Calculated properties

Formula & Space group & Case & Method & Result & lab value \\
\hline
TaMo & #65 & - & LDA & volume 16.0 A^3/atom & - \\
ScInN$_2$ & #6 & +1.5% uniaxial strain along [100] & PBEsol & cell parameter a 5.685 Å; b 3.230 Å; unit-cell edge length c 7.832 Å; theoretical density 6.505 g/cm^3; mean distance to the closest neighbouring atom 2.257 Å; minimum first-shell distance around N 2.225 Å & - \\
BaZnSeTe & #160 & - & PBE & formation energy from the elements -1.01 eV per atom & - \\
RhCu & R-3m & - & PBEsol & average DOS within approximately ±0.2 eV of the Fermi level 1.341 states/eV per atom; mean Fermi speed 3.388 10⁵ m/s & - \\
carborundum (SiC) & #156 & - & PW91 & calculated smallest direct gap 2.878 eV & SiC (cubic, F-43m): smallest direct gap = 6.0 eV (300 K) \\
GaVC2 & P3m1, trigonal & uniaxial strain ∥ [0001]: -2.25% & PBEsol & calculated band-gap energy 0.30 eV & - \\
In$_3$AlN$_4$ & #7 & - & MS2 & volume 14.1 A^3/atom & - \\
Zn$_2$Ga$_2$O$_5$ & #194 & - & PBE & conduction-band effective mass 0.18 mₑ & - \\
TaWCSi & #160 & -2% biaxial strain in the (0001) plane & PBE & volume 13.5 A^3/atom & - \\
Li2PbGa & P4/mmm & on the lattice of Li2PbSn & PBE & mean distance to the closest neighbouring atom 3.039 Å; average of the 8 shortest interatomic distances from the Ga site 3.039 Å & - \\
AsSbSeTe$_2$ & - & atomically thin sheet, +6% biaxial strain in its plane & PBE & E$_{vac}$ − E$_{VBM}$ 5.30 eV & - \\
Ba$_4$HfO$_6$ & #167 & - & SevenNet-0 (machine-learned potential) & formation energy from the elements -2.90 eV per atom & - \\